Task: estimate the r²SCAN ΔSCF on r²SCAN+rVV10 geometries result for a surface Al atom (bonded to 2 O and F, and to Cl of the adsorbate; 1.6 Å below the adsorbate-free surface's top heavy atom) beside reacted BCl3 (split into BCl2 (on O) and Cl (on Al)) on Al2O3 (amorphous, 7.2 surface F per nm²) (adsorbed at a surface density of 0.90 × 10¹⁴ per cm²) (remark: its lab check passed, but had no case like this; one small patch, and a learned potential made the glass; the surface is metastable, as it has a lower form; other products may be lower).
Answer: core-level Al 2p3/2 binding-energy shift (relative to the substrate's own line) 0.20 eV, initial-state part of the Al 2p3/2 shift (relative to the substrate's own line) 0.01 eV and final-state (screening) part of the Al 2p3/2 shift (relative to the substrate's own line) 0.19 eV